Computed values

With r²SCAN+U, we obtain for Mn2Fe3Sn(PO4)6 (P1, #1) a ⟨q_Bader⟩(Mn) of 1.77 e, a ⟨q_Bader⟩(Fe) of 2.06 e, a ⟨q_Bader⟩(Sn) of 2.75 e, a ⟨q_Bader⟩(P) of 3.90 e and a ⟨q_Bader⟩(O) of -1.50 e.

With DFT (r2SCAN), we obtain for Zr5Si4 (P63/mcm, #193) a ⟨q_Bader⟩(Zr) of 1.27 e and a ⟨q_Bader⟩(Si) of -1.58 e.